CdBeTe$_2$ [No. 92] | HSE06 with spin-orbit coupling where it matters, at 300 K | HSE06 density-of-states hole mass m$_{dh}$ 0.53 mₑ
Na$_7$Mg$_8$CdOF$_{23}$ [No. 6] | r2SCAN | magnetization M 0.00 μ_B/atom
Na$_2$Th$_3$Ge$_3$ [No. 193] | r2SCAN+rVV10 | magnetization M 0.00 μ_B/atom
CaLu$_2$ZrS$_6$ [No. 12] | r2SCAN+rVV10 | calculated minimum direct energy gap 2.23 eV
Ta$_4$AlSiB$_4$ (0 1 0) surface [No. 13] | r2SCAN | work function φ 3.87 eV
Ti$_4$P$_2$N$_3$ [No. 194] | r2SCAN | magnetization M 0.00 μ_B/atom
PdCu$_3$In$_2$ [No. 164] | r2SCAN | average volume per atom 15.2 Å³/atom
In$_2$Ti$_4$N$_3$ [No. 164] | r2SCAN | theoretical density 6.54 g/cc | energy above the convex hull of competing phases 55 meV/atom | cohesive energy per atom 5.56 eV per atom | N(E$_F$) 0.44 per eV per atom
Be$_2$SnGe$_2$As$_2$Te [No. 115] | HSE06 | calculated minimum direct energy gap 0.59 eV
Pb$_2$ThO$_4$ [No. 166] | r2SCAN | E$_f$ -2.44 eV per atom
Pt$_6$Ag$_2$Sn$_8$H [No. 38], NSP calculation | r2SCAN | average volume per atom 20.1 Å³/atom
ordered Ga$_{0.5}$Al$_{1.5}$O$_3$ (0 1 0) surface [No. 7] | r2SCAN | surface energy per unit area 2.12 J/m²
AcRhSi$_3$ [No. 65] | r2SCAN | elastic shear modulus 51 GPa | modulus of elasticity in tension 132 GPa
Ta$_2$FeNiGe$_2$ (1 1 2) surface [No. 31] | BEEF-vdW, on RPBE's structures | N adsorption energy (BEEF-vdW) -2.31 eV
NaCrF$_6$ (1 0 1) surface [No. 62] | r2SCAN+U+rVV10 | surface energy per unit area 0.25 J/m²
La31IrO48 [R-3] | HSE06 | average volume per atom 18.0 Å³/atom
LaTh$_2$NbO$_8$ (0 0 1) surface [No. 121] | r2SCAN | surface energy per unit area 1.09 J/m²
Pd$_5$Te [No. 12] | r2SCAN | E$_f$ -0.18 eV per atom
Mg$_3$WN$_4$ [No. 26] | r2SCAN+rVV10 | theoretical density 5.06 g/cc | energy above the convex hull of competing phases 22 meV/atom | cohesive energy per atom 5.21 eV per atom
Co$_8$Ir$_{15}$Zn$_9$ [No. 187] | r2SCAN (remark: the magnetic order is undecided) | maximum local moment m$_{max}$ 2.18 μB | μ$_{0M}$ 0.56 T | magnitude of the spin polarisation P at the Fermi energy 21 % | energy gain of the FM state over the most stable alternative spin configuration 0.0 meV per magnetic atom
LuScAs2 [I41/amd], (100) surface | r2SCAN | work function φ 4.13 eV
La3Ti20N30 [P2/m], interstitial H | r2SCAN | binding energy of a single interstitial H atom 1.94 eV | volume change on inserting one H atom -0.6 Å^3 | net spin moment change of the simulation cell after inserting one hydrogen atom 0.00 μB
Ti$_7$Sn$_3$O$_{20}$ [No. 65] | DD-r2SCANH with spin-orbit coupling | calculated E$_g$ 3.64 eV
B$_4$As$_3$P [No. 31], H interstitial defect | the study of a defect (r2SCAN, against HSE06's band edges) | defect formation energy at mid-gap under the most favorable growth conditions 2.92 eV